Calculated properties

Calculations on rocksalt PaAs with PBEsol, quasi-harmonic to first order yield an average αL (PBEsol, 300–1000 K) of 7.0 ppm/°C, a direction-averaged linear CTE at 300 K from PBEsol of 6.2 ppm/°C, an average Grüneisen parameter at 300 K (PBEsol) of 1.32 and an isochoric thermal pressure coefficient at 300 K calculated with the PBEsol functional of 2.31 MPa/K.